Calculated properties

[r2SCAN] PtGaTaO6 (space group #102), (1 0 0) slab, 3 O termination above PtGaTa: specific surface energy = 1.59 J m-2
[r2SCAN] NiPdSi2 (space group P21/m), (001) surface, ending in Si over Pd: specific surface energy = 1.53 J m-2
[r²SCAN+rVV10] Ba2Ni2Ge (space group #166), (0001) slab, Ba termination above Ni: specific surface energy = 0.41 J m-2
[r2SCAN] gadolinium orthoaluminate (space group #74), (1 2 1) slab, 2 O termination above O: specific surface energy = 1.53 J m-2